Calculated properties

| formula | space group | system | theory | remark | ΔE_sub [eV] |
|---|---|---|---|---|---|
| In4GaAl2As7 | Cm | Ge substituting for As (site 3 of 7), 1 in 21 | HSE06 | doubtful: it includes the strain energy of another functional's geometry | 1.97 |
| kesterite Cu2ZnGeTe4 | - | Ga dopant on a Ge site, 1 in every 5 substituted | HSE06 | doubtful: it includes the strain energy of another functional's geometry | -0.65 |
| Sr2Pd3CuSb4 | P-4m2 | Bi dopant on a Sb site (site 3 of 3), 1 in every 16 substituted | r2SCAN+SOC | doubtful: it includes the strain energy of another functional's geometry | 0.60 |
| c-hafnium(IV) nitride | - | Rh dopant on a Hf site, 1 in every 12 substituted | r²SCAN | doubtful | 6.97 |
| La2MnIr3Si4 | C222 | As dopant on a Si site (site 3 of 3), 1 in every 12 substituted | MACE-MPA-0 (machine-learned potential) | - | -0.04 |
| NbW3Mo2C3 | P3m1 | Ti dopant on a Nb site, 1 in every 4 substituted | r²SCAN | - | -0.72 |
| Pb3O4 | Pbam | Se substituting for O (4-fold site), 1 in 16 | r2SCAN+rVV10 | - | 2.42 |
| CoNiAgCu | Pmm2 | Pd dopant on an Ag site, 1 in every 8 substituted | PET-OMat-S (machine-learned potential) | - | -0.69 |
| HfSnTe4 | Cmc21 | Se dopant on a Te site (site 4 of 4), 1 in every 24 substituted | PET-OMAD-S (machine-learned potential) | doubtful: it includes the strain energy of another functional's geometry | -0.42 |
| Ti6GaSi | P-6m2 | Al dopant on a Si site, 1 in every 6 substituted | LDA | doubtful: it includes the strain energy of another functional's geometry | 0.87 |
| SrMg4AgZn2 | R-3m | In dopant on an Ag site, 1 in every 4 substituted | r2SCAN+D3(BJ)-ATM | - | 0.18 |
| AgS2 | Fmmm | Cd substituting for Ag, 1 in 10 | HSE06+D3(BJ) | doubtful: it includes the strain energy of another functional's geometry | -0.35 |